compound & symmetry & case & theory & remark & result \\
\hline
Ir2GeB2 & I4/mmm & - & PET-OMAD-S (machine-learned potential) & - & volume per atom 12 Å³ per atom \\
A15 Ta3Au & Pm-3n & Mo substituting for Ta, 1 in 24 & MACE-MPA-0 (machine-learned potential) & - & substitutional energy 0.0 eV \\
NiTa & P4/nmm & - & LDA & - & D(E) averaged from about 0.4 eV below to about 0.4 eV above EF 0.567 states/eV per atom \\
Sn15ZnIr8 & F-43m & - & optB88-vdW & - & D(E) averaged from about 0.4 eV below to about 0.4 eV above EF 0.468 states/eV per atom \\
SnPb5Te6 & P2/m & Va_Pb⁰ center (site 2 of 3), supercell size: 24 atoms & vdW-DF-C09 & - & computed largest eigenvalue gap in the neighborhood of the Fermi level 0.623 eV; computed E_gap (HOMO-LUMO) 0.000 eV \\
SrLa2Bi9 & P4/mmm & Ge substituting for Bi (site 2 of 4), 1 in 18 & r2SCAN+SOC & - & D(E) averaged from about 0.4 eV below to about 0.4 eV above EF 0.605 states/eV per atom \\
Sc4GeBiTe2 & P2/m & - & r2SCAN+SOC & - & D(E) averaged from about 0.4 eV below to about 0.4 eV above EF 0.380 states/eV per atom \\
Ta2VRu5 & Pbam & - & LDA & - & D(E) averaged from about 0.4 eV below to about 0.4 eV above EF 0.576 states/eV per atom \\
Au4LaBa & P6/mmm & - & HSE06 & doubtful: it includes the strain energy of another functional's geometry & formation enthalpy -0.8 eV atom⁻¹ \\
RhV7 & I4/mmm & Mo_V center (next to 1 Rh and 13 V), on 1 of 28 sublattice sites & r2SCAN & - & D(E) averaged from about 0.4 eV below to about 0.4 eV above EF 0.921 states/eV per atom \\
AuGa3Y4 & Cm & - & PBEsol & - & calculated density 6.822 g/cm^3; average distance from each atom to its closest neighbor 2.822 angstrom; lattice constant a 8.083 angstrom; cell parameter along the b axis 8.428 angstrom; unit-cell parameter c 5.801 angstrom; angle β between the conventional lattice vectors a and c 110.2 deg \\
ordered SrNiSn0.5Si1.25Ge0.25 & Cm & - & LDA & - & D(E) averaged from about 0.4 eV below to about 0.4 eV above EF 0.468 states/eV per atom \\
Ba3SiS3O2 & Cmm2 & - & SevenNet-0+D3(BJ) (machine-learned potential) & - & volume per atom 25 Å³ per atom \\
Zr4S7Se & Cm & sheet, 2 layers & rVV10 & - & IP 6.4 eV \\
SnPd2Ca & - & slab cut parallel to the (001) plane, thickness t ≈ 11 Å (ordered-cell indices), Cd substitution at the outermost Ca sites & N12 & - & E_vac − EF 4.0 eV \\
ZrScGe & P4/nmm & (001) surface plane, d_slab = 15.0 Å & PET-OMAD-S (machine-learned potential) & - & E_surf 0.9 J/m² \\